DFT results

According to r²SCAN+rVV10 shifted to the HSE06 gap, magnesium bromide chloride (MgBrCl) [C2/m] has a long-wavelength index of refraction of 1.78, an optical permittivity ε_opt of 3.16, a refractive index at a wavelength of 589 nm of 1.80, a Δn (long-wavelength limit) of 0.024, a birefringence at 589 nm of 0.026 and an Abbe's number of 43.

At the r²SCAN shifted to the HSE06 gap level, AlBa3N3 [P21/c] shows a long-wavelength index of refraction of 2.57, an optical permittivity ε_opt of 6.58, a refractive index at a wavelength of 589 nm of 2.84, a Δn (long-wavelength limit) of 0.098, a birefringence at 589 nm of 0.167 and an optical absorption edge at 1 μm⁻¹ (direct transitions only) of 2.26 eV.